Computed values

According to PBEsol, neutral antisite As on the In sublattice (As_In) (site 3 of 4) in In₄AlAs₅ (No. 8) (30-atom supercell) (remark: doubtful) has a net spin moment of the cell of 0.003 μB.
According to PBEsol+U, a neutral Ba vacancy defect (Vac_Ba) in rhombohedral BaTiO₃ (35-atom simulation cell, -1.6% equibiaxial strain parallel to (0001)) has a net spin moment of the cell of 2 μB and a largest spin moment on one atom of 0.118 μB.